bare Ru(0001), C atom (bonded to O and Ru, and to 3 Ru of the surface; one of 3 alike) of intact adsorbed tricarbonyl(2,3-dimethylbutadiene)ruthenium, coverage 0.99 per nm² by PBEsol ΔSCF on r²SCAN+rVV10 geometries (remark: its lab check passed, but had no case like this; at best metastable, as a reacted form is lower) -> binding energy of the C 1s photoemission line (zero at the Fermi level, calibrated using one measured line) 285.55 eV
am-InGaZnO4 with a surface OH concentration of 6.9 per nm², O atom (bonded to H and C; accepting an H bond from O, donating an H bond to O) of intact adsorbed HCOOH, surface concentration Γ = 0.86 nm⁻² by PBEsol ΔSCF on r²SCAN+rVV10 geometries (remark: not checked against measurements; one small patch, and a learned potential made the glass; the surface is metastable, as it has a lower form) -> O 1s core-electron binding energy shift (ΔCEBE) relative to the O with bonded neighbours H and C in HCOOH vapour -2.62 eV
amorphous Ta2O5 with 4.7 OH per nm², reaction O-H* + HfCl4 → O-HfCl3* + HCl, 1.27 nm² cell, gas at 10 Pa by transition-state theory on r²SCAN+rVV10 (remark: this method missed its lab check on sticking probabilities; a lower path may exist; one patch of a glass that a learned potential made; other bonds change too; the slab has a lower form; with estimated vibrations) -> log₁₀ of the net reaction rate per surface site (s⁻¹) at 150 °C, side reactions ignored 4.1, log₁₀ of the net reaction rate per surface site (s⁻¹) at 250 °C, side reactions ignored 4.1, log₁₀ of the net reaction rate per surface site (s⁻¹) at 350 °C, side reactions ignored 4.1, log₁₀ of the net reaction rate per surface site (s⁻¹) at 450 °C, side reactions ignored 4.0
the Σ25 (430)[001] symmetric tilt grain boundary in rock-salt MgO by r2SCAN (remark: not checked against measurements; may depend on the cell's size) -> Griffith work of fracture to the crystal's plain, relaxed surfaces 2.85 J/m^2
Gd-substituted Al0.67Sc0.33N in the layered hexagonal phase, kept flat, with Gd at 12.5% cation-site occupancy, fully relaxed, single Al26Sc16Gd6N48 SQS by r²SCAN+rVV10 (remark: not checked against measurements) -> energy above the wurtzite phase 112.5 meV per formula unit
TiO2 (rutile), coherent (110) film at -3% biaxial strain, one C2/m domain, ideal rutile axes chosen so that a ≤ b, 0 K, strain held constant by LDA (remark: the same calculation in r2SCAN+rVV10 missed its lab check; functionals give different space groups; undoped rutile TiO2 comes out much too soft) -> orientationally averaged static dielectric constant 75.1, static relative permittivity along the film normal 77.3, zero-frequency relative permittivity along a 55.2, zero-frequency dielectric constant for E ∥ b 66.3, static relative permittivity along the c axis 104
(101)-oriented alpha-cristobalite SiO2 with 4.9 surface OCH3 sites per nm², band of the antisymmetric C-H stretch of CH3 bonded to O (16 modes per cell), cell covering 1.6 square nanometres by PBEsol (remark: not checked against measurements; rough, from few k-points) -> absolute IR intensity A per cell (E ∥ surface, both directions summed) 270 km/mol
wurtzite ZnO (P63mc, hexagonal), vacancy on the Zn sublattice (VZn), M_tot = 2 μ_B at q = 0, M_tot = 1 μ_B at q = -1 by DD-r²SCAN (remark: the carrier changes its orbital on the way; from an extrapolated curve; such barriers missed their lab check, and real ones can be far lower) -> ΔEb for electron capture, q = 0 (classical, from potential energy curves along the configuration coordinate) 0.30 eV
Si–Br bond scission by OH⁻(aq) in the Si(SiH3)3–Br cluster representing a halogen-etched Si surface, adduct-free direct pathway, 1 M etchant, 3 added explicit waters by ωB97M-V/C-PCM//B3LYP-D4 (remark: this method missed its lab check; no saddle was found, so a constrained structure stands in for it; in ωB97M-V/SMD it lies below a neighboring minimum, so is no barrier from that side) -> G(TS) − G(separated reactants) at 25 °C for forming Si-O, breaking Si-Br and transferring H 36.5 kJ/mol
Si (Fd-3m), cleavage through a sheet of interstitial N in the (111) plane, 1.95 N per nm² or 1 per 4 primitive cells of the plane, neutral cell, cut between atomic planes 2.36 Å apart, with N on the relaxed surface after cleaving by r2SCAN (remark: may depend on the slab's thickness; may be a surface state) -> energy to raise an electron from the highest filled state to the vacuum level at the face with N 5.04 eV
parallel HfSe2-on-ZrSe2 heterobilayer sliding from the AbC AbC to the AbC BcA configuration, sites labeled bottom to top, uppercase for anions and lowercase for cations, strained to the same lattice parameter by r²SCAN+rVV10 (remark: not checked against measurements) -> sliding barrier (out of AbC AbC stacking) 29.99 meV per unit cell, sliding barrier per area (out of AbC AbC stacking) 2.438 meV/Å², sliding barrier (out of AbC BcA stacking) 3.98 meV per unit cell, peak interlayer shear stress (out of AbC AbC stacking) 454 MPa
clean copper (111) surface, reaction Si(nBu)(OH)3 → C4H11O3Si* + H* (by C-H scission; Si(nBu)(OH)3 = butyltrihydroxysilane), lateral cell area 0.88 nm², under 10 Pa of gas by transition-state theory on optB88-vdW//r²SCAN+rVV10 (remark: r2SCAN+rVV10 missed its lab check on sticking probabilities; assumes that the H is carried off; crowded by its periodic images; with estimated vibrations) -> log₁₀ of the net reaction rate per surface site (s⁻¹) at 150 °C, side reactions ignored -7.6, log₁₀ of the net reaction rate per surface site (s⁻¹) at 250 °C, side reactions ignored -6.5, log₁₀ of the net reaction rate per surface site (s⁻¹) at 350 °C, side reactions ignored -5.7, log₁₀ of the net reaction rate per surface site (s⁻¹) at 450 °C, side reactions ignored -5.1
indium gallium oxide (amorphous, 3 In per 1 Ga), In atom (bonded to 5 O; 3.75 Å from the defect) at an O vacancy holding one H (charge +1; as H on metal; the missing O was bonded to 2 In and 1 Ga; nearest metals Ga at 1.8 Å, In at 2.6 Å, In at 2.6 Å, Ga at 2.9 Å and In at 3.6 Å) by r2SCAN (remark: such values missed their lab check, which had only other elements; a learned potential made the glass; the sign means little, as η is near 1) -> indium-115 quadrupolar coupling C_Q 328 MHz, asymmetry ηQ of the quadrupole coupling tensor 0.91
amorphous 10:1:1 indium-gallium-zinc oxide, O atom (neighbours Ga at 1.88 Å (which has 4 O), In at 2.14 Å (5 O), In at 2.40 Å (6 O)), sample 4, generated by quenching, no defect introduced by HSE06 ΔSCF on r²SCAN geometries (remark: not checked against measurements; a learned potential made the glass) -> O 1s core-level binding energy shift relative to the O average in the defect-free film 0.14 eV
Ta at the Σ5 (310)[001] symmetric tilt grain boundary in bcc Mo, substituting for Mo, 3.19 solute atoms per nm² by LAK + Landauer transport (remark: the same calculation in r2SCAN missed its lab check on pure metals' clean boundaries; the solute hardly binds there; the solute's site lies off the boundary plane; may not be converged) -> solute-induced increase in specific grain boundary resistance 0.086 fΩ m², area-normalized resistance 0.789 fΩ m², electron reflection coefficient R (mean) 48.3 %, G/A (Landauer) 0.6122 ×10¹⁵ S/m²
gas-phase dissociation Hf(OtBu)2 → Hf(OtBu) + OtBu by B2GP-PLYP-D3(BJ)//ωB97X-D3(BJ) (remark: not checked against measurements) -> D_0 5.50 eV